Calculated properties

## rock-salt NaF in Fm-3m, (001) surface, 11.4 Å film
WC results
remark: doubtful: it includes the strain energy of another functional's geometry
surface energy per unit area: 0.25 J m-2

## trigonal GaTlPAs (11-20) surface in #156, 10.2 Å thick film
DFT-PBE results
remark: doubtful: it includes the strain energy of another functional's geometry
surface energy per unit area: 0.23 J m-2

## AlSb in F-43m, (110) surface, 6.5 Å film
TPSS results
remark: doubtful: it includes the strain energy of another functional's geometry
surface energy per unit area: 0.58 J m-2

## orthorhombic palladium platinum sulfide PdPtS2 (110) surface in #25, 12.1 Å thick film
DFT-PBEsol results
surface energy per unit area: 0.80 J m-2

## GaInO3 in R-3, (0001) surface, 14.1 Å film
DFT-PBEsol results
surface energy per unit area: 1.19 J m-2

## rock-salt BaTe (110) surface in #225, 7.5 Å thick film
DFT-PBE results
surface energy per unit area: 0.54 J m-2

## orthorhombic potassium sodium lithium telluride KNaLi2Te2 (110) surface in #51, 4.6 Å thick film
SevenNet-l3i5 (machine-learned potential) results
surface energy per unit area: 0.25 J m-2

## trigonal platinum nickel telluride PtNiTe2 (10-10) surface in #164, 7.2 Å thick film
optB88-vdW results
remark: doubtful: it includes the strain energy of another functional's geometry
surface energy per unit area: 0.65 J m-2

## Ga2PSb in P3m1, (11-20) surface, 8.1 Å film
DFT (LDA) results
remark: doubtful: it includes the strain energy of another functional's geometry
surface energy per unit area: 0.56 J m-2

## tetragonal zirconium silicide Zr2Si (101) surface in #140, 10.3 Å thick film
DFT-PBEsol results
surface energy per unit area: 2.19 J m-2

## tetragonal iridium zinc boride Ir2ZnB2 (101) surface in #139, 11.5 Å thick film
MACE-MPA-0 (machine-learned potential) results
surface energy per unit area: 1.88 J m-2

## monoclinic intermetallic LiAg2 (001) surface in #10, 13.5 Å thick film
optB86b-vdW results
remark: doubtful: it includes the strain energy of another functional's geometry
surface energy per unit area: 0.81 J m-2

## tetragonal Ni2YB2C (100) surface in #139, 5.3 Å thick film
PET-OMat-S (machine-learned potential) results
surface energy per unit area: 2.06 J m-2

## WPtNi in Imm2, (100) surface, 4.1 Å film
DFT (LDA) results
remark: doubtful: it includes the strain energy of another functional's geometry
surface energy per unit area: 3.04 J m-2

## trigonal Si2CGe (11-20) surface in #156, 8.5 Å thick film
DFT (LDA) results
remark: doubtful: it includes the strain energy of another functional's geometry
surface energy per unit area: 0.47 J m-2

## Al5PAs4 in I-4m2, (100) surface, 4.0 Å film
PET-MAD-S 1.6 (machine-learned potential) results
surface energy per unit area: 0.69 J m-2

## MgCdSe2 in I-42d, (110) surface, 10.6 Å film
RPBE results
remark: doubtful: it includes the strain energy of another functional's geometry
surface energy per unit area: 0.27 J m-2

## wurtzite CdSe in P63mc, (11-20) surface, 8.6 Å film
DFT-PBE results
remark: doubtful: it includes the strain energy of another functional's geometry
surface energy per unit area: 0.22 J m-2

## NaReO4 in I41/a, (001) surface, 8.7 Å film
PET-OMAD-S (machine-learned potential) results
surface energy per unit area: 0.19 J m-2

## BaCuNiAs2 in I-4m2, (100) surface, 4.2 Å film
DFT (LDA) results
remark: doubtful: it includes the strain energy of another functional's geometry
surface energy per unit area: 0.84 J m-2

## InGa2N3 in Cm, (010) surface, 15.0 Å film
PBE+D3(BJ) results
remark: doubtful: it includes the strain energy of another functional's geometry
surface energy per unit area: 1.77 J m-2

## rock-salt NbC (001) surface in #225, 4.5 Å thick film
DFT-PBE results
surface energy per unit area: 1.54 J m-2
measured: NbC (Fm-3m): mean surface energy = 2.35 J/m²

## tetragonal LaB5C (110) surface in #99, 8.8 Å thick film
PET-MAD-S 1.6 (machine-learned potential) results
surface energy per unit area: 2.12 J m-2

## PtBi2 in I4/mmm, (100) surface, 5.1 Å film
DFT-PBE results
remark: doubtful: it includes the strain energy of another functional's geometry
surface energy per unit area: 0.79 J m-2